First-principles data

(2 0 -5) monoclinic Bi3SbTe6 surface (P21/m) by r2SCAN+D4 (remark: may be polar) -> surface energy 0.21 J m-2